Crystal	Space group	Functional	Remark	E_mix (ref. Si4Ge3Sn and Si4C3Sn, both P3m1) [meV atom⁻¹]
Si4Ge2CSn	#8	GFN1-xTB (tight binding)	-	86.47
Si8Ge3C3Sn2	#156	DFT-r2SCAN	doubtful: the cell and its end members may not have kept one structure	113.6
Si8GeC5Sn2	#156	DFT-r2SCAN	doubtful: the cell and its end members may not have kept one structure	17.68